First-principles data

compound	symmetry	system	functional	remark	result
Ta₃CN₂	C2/m, monoclinic	+1% uniaxial deformation along [100], cell otherwise fixed	GGA-PBEsol	-	density of states within about 0.4 eV of the Fermi level 0.371 states/eV per atom; energy relative to the unstrained cell 1.538 meV/atom; uniaxial stress, positive in tension 4.867 GPa
V₃W₄N₇ (vanadium tungsten nitride)	P3m1, trigonal	+1.6% uniaxial deformation along [0001], cell otherwise fixed	GGA-PBEsol	-	density of states within about 0.4 eV of the Fermi level 0.429 states/eV per atom; energy relative to the unstrained cell 6.089 meV/atom; uniaxial stress, positive in tension 12.90 GPa
Nb2WMoSe8	Imm2	+3% biaxial strain in the (010) plane, other dimensions held	GFN1-xTB (tight binding)	-	density of states within about 0.4 eV of the Fermi level 0.538 states/eV per atom; energy relative to the unstrained cell 15.12 meV/atom; mean in-plane stress, positive in tension 4.046 GPa
ordered RuCl₁.₅Br₁.₅	Pm, monoclinic	-	GGA-PBE	doubtful	density of states within about 0.4 eV of the Fermi level 0.604 states/eV per atom
HfTaNbN3	Cm	+1.12% shear strain between [001] and [010]	GGA-PBE	-	density of states within about 0.4 eV of the Fermi level 0.321 states/eV per atom; energy relative to the unstrained cell 0.720 meV/atom; shear stress 1.872 GPa
Cu4SnSiO8	P2/m	-1.5% biaxial strain in the (001) plane	GGA-PBE	doubtful: the average over energy may be far from the value at the Fermi level itself, and can even change the other way	density of states within about 0.4 eV of the Fermi level 0.543 states/eV per atom
Co₃Ni₂Si₁₀ (cobalt nickel silicide)	R3̄m, rhombohedral	-3% [11̄00] uniaxial strain	r2SCAN+rVV10	-	density of states within about 0.4 eV of the Fermi level 0.209 states/eV per atom
Co₂RhNiP₂ (cobalt rhodium nickel phosphide)	P6̄2m, hexagonal	-	r²SCAN	doubtful	density of states within about 0.4 eV of the Fermi level 0.600 states/eV per atom; spin polarisation near the Fermi level -60.59 %
Re₂W₂S₃Se₅	P3m1, trigonal	-	vdW-DF-cx	-	density of states within about 0.4 eV of the Fermi level 0.459 states/eV per atom
Ag₁₂Sn₃Sb (silver tin antimonide)	Pmm2, orthorhombic	-	revTPSS	doubtful	density of states within about 0.4 eV of the Fermi level 0.254 states/eV per atom
HfZrTiN₃ (hafnium zirconium titanium nitride)	P3m1, trigonal	(0001) plane strained biaxially by -1.6%	WC	-	density of states within about 0.4 eV of the Fermi level 0.345 states/eV per atom
Cr₂MnSb₃ (chromium manganese antimonide)	P3̄m1, trigonal	+1% (0001) biaxial strain, out-of-plane dimension fixed	r²SCAN	-	density of states within about 0.4 eV of the Fermi level 0.439 states/eV per atom; spin polarisation near the Fermi level 27.84 %; largest spin moment on one atom 3.542 μB
Ti-Ta-Nb-Co compound TiTa₂NbCo₈	P3m1, trigonal	-	GGA-PBEsol	-	density of states within about 0.4 eV of the Fermi level 1.409 states/eV per atom; spin polarisation near the Fermi level -6.62 %; largest spin moment on one atom 0.500 μB
Cs₂ScTa₂O₈ (cesium scandium tantalum oxide)	P4/mmm, tetragonal	lattice parameters set to Cs₂LaTa₂O₈ values	GGA-PBE	doubtful	density of states within about 0.4 eV of the Fermi level 0.383 states/eV per atom
MoTe2	P21/m	+1% uniaxial strain along [010], other dimensions held	DFT-LDA	-	density of states within about 0.4 eV of the Fermi level 0.364 states/eV per atom
ZrTaW4N6	P3m1	+1.5% biaxial strain in the (0001) plane	r²SCAN	-	density of states within about 0.4 eV of the Fermi level 0.431 states/eV per atom